Formula & System & Method & Remark & Voronoi atomic spin population ρ [electrons] \\
\hline
3C-carborundum & B incorporated on the C sublattice neighboring a H interstitial, 3C polytype, charge +1, spin 1/2, about C2v symmetry, nucleus: Si with 1 H at 1.72 Å, 3 C at 1.84 to 1.89 Å and 1 B at 2.03 Å, 2.03 Å from the atom with the most spin, mean of 2 alike & PBEsol on HSE06 geometries & probably depends on the cell's size & 0.004 \\